[r2SCAN] BaSrAg (C2/m): Fermi-level DOS projected onto Ba 5d orbitals (per eV per Ba atom) = 1.04, Fermi-level DOS projected onto Sr 4d orbitals (per eV per Sr atom) = 0.77, Fermi-level DOS projected onto Ag 4d orbitals (per eV per Ag atom) = 0.026
[r2SCAN] La2NiAuC (P4/mmm): zz component of the Au electric-field-gradient tensor in its principal axis system = -4.64 ×10²¹ V/m², Au quadrupolar asymmetry parameter η_Q = 0.00, abs(C_Q) for Au = 61.4 MHz, maximum gold nuclear quadrupole resonance (NQR) frequency = 30.7 MHz
[r2SCAN+U] Zn2V3O8 (P1): energy above hull (E_hull) = 30 meV/atom
[r2SCAN with spin–orbit coupling] Ge3As2Se6 (R-3m) (remark: The undoped crystal's own electrons and holes change the coefficient by 10 μV/K or more up to 10¹⁹ per cm³ at 600 K and up to 10²⁰ at 900 K, and the second set's often at heavier doping and lower temperature too. Those values hang on the gap, and on giving electrons and holes the same relaxation time. r2SCAN usually makes a gap too narrow. HSE06 gives these bands a gap of 0.54 eV): ratio of c-axis electrical conductivity to relaxation time at room temperature without doping = 0.00083 ×10¹⁸ per Ω m s, ratio of c-axis electrical conductivity to relaxation time at 600 K without doping = 0.10 ×10¹⁸ per Ω m s, ratio of c-axis electrical conductivity to relaxation time at 900 K without doping = 0.82 ×10¹⁸ per Ω m s
[r2SCAN with spin–orbit coupling] CrWF6 (R-3): m_L(Cr) with the spin axis along [0.07 0.10 1] = -0.015 Bohr magnetons, m_L(W) with the spin axis along [0.07 0.10 1] = -0.246 Bohr magnetons, m_L(F) with the spin axis along [0.07 0.10 1] = 0.003 Bohr magnetons, m_L(Cr) with the spin axis along [0.88 1 −0.01] = -0.015 Bohr magnetons, m_L(W) with the spin axis along [0.88 1 −0.01] = -0.257 Bohr magnetons, m_L(F) with the spin axis along [0.88 1 −0.01] = 0.003 Bohr magnetons
[r2SCAN] Ba2IrAl2 (R-3m), Mössbauer signal from 193Ir nuclei: quadrupole splitting (QS) at the Ir site = 1.82 mm/s, zz component of the Ir electric-field-gradient tensor in its principal axis system = 11.8 ×10²¹ V/m², Ir quadrupolar asymmetry parameter η_Q = 0.00
[r2SCAN with hybrid band edges] amorphous Ti0.9B0.1O1.95 on GaN (remark: a learned potential made the glass; this method failed a lab check: barrier for electrons): conduction-band offset ΔE_c (Ti0.9B0.1O1.95 relative to GaN) = 0.773 eV
[r2SCAN] Sr5In2Ga (Pbam): zz component of the In electric-field-gradient tensor in its principal axis system = -12.2 ×10²¹ V/m², In quadrupolar asymmetry parameter η_Q = 0.23, abs(C_Q) for In = 228 MHz, maximum indium nuclear quadrupole resonance (NQR) frequency = 37.9 MHz, zz component of the Ga electric-field-gradient tensor in its principal axis system = -5.67 ×10²¹ V/m², Ga quadrupolar asymmetry parameter η_Q = 0.76
[r2SCAN] SrIrGa3 (Cmcm): zz component of the Ir electric-field-gradient tensor in its principal axis system = -9.30 ×10²¹ V/m², Ir quadrupolar asymmetry parameter η_Q = 0.78
[r2SCAN+rVV10 shifted to the HSE06 gap] C17H12ClN3O5 (P-1): Abbe number = 7.8
[HSE06 with spin–orbit coupling] Re2SbO6 (C2/c), valence-band holes: Seebeck coefficient (1e+18 cm⁻³ doping, 900 K) = -4 μV K⁻¹, Seebeck coefficient (1e+19 cm⁻³ doping, 900 K) = -4 μV K⁻¹, Seebeck coefficient (1e+20 cm⁻³ doping, 900 K) = -5 μV K⁻¹, Seebeck coefficient (1e+21 cm⁻³ doping, 900 K) = -8 μV K⁻¹
[r2SCAN] RhIr4 (I4/m), Mössbauer signal from 193Ir nuclei: quadrupole splitting (QS) at the Ir site = -0.15 mm/s